Q: What does SCAN+rVV10 give for AuRu<sub>2</sub>Sc<sub>3</sub> [P4/mmm, tetragonal]?
A: The near-Fermi-level density of states (DOS, window half-width ≈ 0.4 eV) is 0.386 states/eV per atom.